First-principles data

crystal & symmetry & theory & result \\
\hline
Fe$_{2}$Ni$_{7}$ & P$\bar{6}$2m, No. 189 & r²SCAN & plasma energy 5.73 eV; Fermi velocity v$_{F}$ (rms) 4.17 ×10⁵ m/s; interconnect figure of merit ρλ 8.44 ×10⁻¹⁶ Ω m²; smallest principal plasma frequency 5.05 eV; largest intraband plasma frequency 6.90 eV; electrical resistivity times electron mean free path (ρ·λ) for transport along the best axis 4.66 ×10⁻¹⁶ Ω m² \\
HfNb$_{3}$O$_{6}$ & R$\bar{3}$, No. 148 & r²SCAN & occupation n_5d per Hf atom 1.7; Hf 5d-band center vs. VBM (occupied states) -5.93 eV; occupation n_4d per Nb atom 3.3; Nb 4d-band center vs. VBM (occupied states) -2.88 eV; occupation n_2p per O atom 4.9; O 2p-band center vs. VBM (occupied states) -5.10 eV \\